DFT results

With HSE06 hybrid DFT, we obtain for SnP2Se6 (R3) a calculated least direct gap of 1.57 eV.

With r2SCAN meta-GGA, we obtain for the (111) surface of UB4 (P4/mbm) a surface energy of 2.30 J/m2.

Calculations on the (112) facet of ScNiZn (Pnma) (non-spin-polarized) with r2SCAN+rVV10 yield a work function of 3.99 eV.

With HSE06 hybrid DFT, we obtain for K2MgSnS4 (I-4) a net moment of 0.00 μB/atom.

Calculations on La5Ir2Hg2 (Cmce) with r2SCAN meta-GGA yield a mean energy of a set of vacancies of 0.78 eV.

Calculations on Ti5Al2Sn (Fmmm) with r2SCAN meta-GGA yield a calculated band gap of 0.00 eV.

With HSE06 hybrid DFT, we obtain for SnGe2Si (I-42d) a calculated least direct gap of 1.05 eV and a calculated band gap with spin-orbit coupling of 0.87 eV.

Calculations on Ti3Co4Ga (P4/mmm) with r2SCAN meta-GGA yield an energy of formation of -0.44 eV/atom.